DFT results

Experimentally, BN (R3m) has a density of 2.25 g/cm³ (rhombohedral). According to optB86b-vdW, r-BN [R3m] has a density ρ of 2.32 g/cc and an energy above the convex hull of competing phases of 7 meV/atom.
According to r2SCAN+rVV10, the (310) surface of Ag3TaS4 [Pnma] (remark: perhaps lowered by a distortion) has a surface formation energy of 0.32 J m-2.